{"compound": "TiNbO4", "space_group": "Pmn21", "system": "-1.2% biaxial strain in the (100) plane", "method": "SevenNet-l3i5 (machine-learned potential)", "volume [Å³ per atom]": 11.3}
{"compound": "monoclinic TiPt2NiSi4", "space_group": "Pm, #6", "system": "+1.5% strain applied along the [010] axis", "method": "PBE", "volume [Å³ per atom]": 14.9}
{"compound": "NaLiVO2", "space_group": "Pm", "method": "PBE", "volume [Å³ per atom]": 12.5}
{"compound": "orthorhombic RuCo2PdSi8", "space_group": "Pmmm, #47", "system": "at a pressure of 12 GPa", "method": "r2SCAN", "volume [Å³ per atom]": 13.0}
{"compound": "orthorhombic VMoN2", "space_group": "Pmm2, #25", "method": "MACE-MPA-0 (machine-learned potential)", "volume [Å³ per atom]": 9.4}
{"compound": "trigonal WNb3S7Se", "space_group": "P3m1, #156", "system": "at a pressure of 1.5 GPa", "method": "GFN1-xTB (tight binding)", "volume [Å³ per atom]": 16.2}
{"compound": "hexagonal MoSSe", "space_group": "P-6m2, #187", "method": "PET-OMAD-S+D3(BJ) (machine-learned potential)", "volume [Å³ per atom]": 17.4}
{"compound": "monoclinic Sn2SiGe3", "space_group": "Cm, #8", "system": "+1% strain applied along the [010] axis", "method": "PBEsol", "volume [Å³ per atom]": 26.0}